Ag on Zr's site in PbZrO3 (Pbam) was studied in DD-RSH-CAM (remark: this charge state isn't settled), where its distance from the Ag atom to its nearest neighbour, O (charge -2) equals 2.13 Å, its displacement of the Ag atom from the lattice site (charge -2) equals 0.08 Å, its distance from the Ag atom to its nearest neighbour, O (charge -3) equals 2.22 Å, its displacement of the Ag atom from the lattice site (charge -3) equals 0.60 Å, its distance from the Ag atom to its nearest neighbour, O (charge -4) equals 2.28 Å and its displacement of the Ag atom from the lattice site (charge -4) equals 0.72 Å.